With optB88-vdW, we obtain for Hg7SeSTe5 in Cm a computed band-gap energy of 0.00 eV.
Calculations on Ti2Nb3CrN6 in P3m1 (uniaxially strained by +1% along [11-20]) with PBEsol yield a ⟨ε⊥⟩ of -0.288 %.
With PBEsol, we obtain for MgNiTi4O8 in F-43m an enthalpy of formation of -2.71 eV atom⁻¹.
With r2SCAN+D3(BJ), we obtain for NaSr2LaTi4O12 in P-42m (+1.6% equibiaxial strain in (001)) a strain-induced change in total energy of 6.129 meV per atom and an average in-plane stress (tensile positive) of 5.215 GPa.
With GFN1-xTB (tight binding), we obtain for Si3C2Ge in P3m1 a V/N of 15.3 Å³ per atom.
With PBE, we obtain for Fe2As in P4/nmm (spin-restricted) a DOS near EF (about ±0.2 eV) of 2.048 states/eV per atom.
Calculations on Ag3CuNi2Sn2 in P-4m2 with PBE yield a DOS near EF (about ±0.2 eV) of 0.433 states/eV per atom.
Calculations on PtNi2 in I4/mmm with EAM (force field) yield a lowest optical-branch frequency at the BZ center (negative for an imaginary mode) of 125.6 1/cm.
With PET-MAD-S 1.6 (machine-learned potential), we obtain for Ti3Cr3S in Cm (+2.4% equibiaxial strain in (010), other strain components zero) a strain-induced change in total energy of 15.90 meV per atom and an average in-plane stress (tensile positive) of 7.179 GPa.
Calculations on TiTaNi2Si4 in P2/m with PBE yield a V/N of 13.7 Å³ per atom.
Calculations on SiO2 in P6422 (uniaxially strained by +1.5% along [1-100]) with PET-OMat-S (machine-learned potential) yield a strain-induced change in total energy of 1.272 meV per atom and an applied uniaxial stress (σ > 0 for tension) of 1.943 GPa.
With LDA, we obtain for Cd3SSe2 in P-3m1 (remark: without LO-TO splitting) a highest phonon wavenumber at q = 0 (without LO–TO splitting) of 227 1/cm.
With HSE06@PBE, we obtain for Mg2ZnO3 in P-3m1 a computed band-gap energy of 5.27 eV.
With HSE06, we obtain for MgCdSe2 in P3m1 (+1.5% equibiaxial strain in (11-20)) a computed minimum direct band gap of 2.126 eV.
With PW91, we obtain for Na3LiBr4 in P-43m a B0 of 14 GPa.
With PBE+D3(BJ), we obtain for PbCdI4 in P3m1 a computed minimum direct band gap of 2.213 eV.